At the r²SCAN level, ZnInAlTiN₄ (space group #7) shows a total magnetic moment per atom of 0.0 μB/atom.
According to r²SCAN, DyTm3O6 (space group Ia-3) (remark: 4f moments left out) has a total magnetic moment per atom of 0.0 μB/atom.
According to r2SCAN+rVV10, BaSi₂O₅ (space group #62) has a total magnetic moment per atom of 0.0 μB/atom.
At the r2SCAN+rVV10 level, HfSn₂O₄ (space group #14) shows a total magnetic moment per atom of 0.0 μB/atom.
According to r2SCAN+U, Ba4CaLaFe6O16 (space group P4/mmm) has a total magnetic moment per atom of 0.0 μB/atom.
According to r²SCAN, Ni₉Al₆Si₁₀ (space group #44) has a total magnetic moment per atom of 0.0 μB/atom.
According to r²SCAN, Ni₁₆Ge₁₄BAs (space group #6) has a total magnetic moment per atom of 0.0 μB/atom.
At the r²SCAN level, Sr₉Ho₂Bi₂Se₉ (space group #12) (remark: 4f moments left out) shows a total magnetic moment per atom of 0.0 μB/atom.
At the r²SCAN level, Na₂Nb₂Si₃O₁₂ (space group #15) shows a total magnetic moment per atom of 0.0 μB/atom.
According to r²SCAN, GdAsO₄ (space group #88) has a total magnetic moment per atom of 0.0 μB/atom.
According to r²SCAN, ordered CuHg₀.₅Zn₁.₅AlTe₄ (space group #5) has a total magnetic moment per atom of 0.0 μB/atom.
According to r²SCAN, ScTaW₂C₄ (space group #186) has a total magnetic moment per atom of 0.0 μB/atom.